According to rev-vdW-DF2, the band of the twist of CH2 bonded to two C (one mode per cell) at the reacting site after the step O-H* + Si(nPr)(OMe)3 → O-Si(nPr)(OMe)2* + MeOH on amorphous SiO2 with 4.1 OH per nm² (1.5 nm² cell) (remark: not checked against measurements; one small patch, and a learned potential made the glass; the product may have lower forms) has an out-of-plane IR intensity per cell of 0.6 km/mol.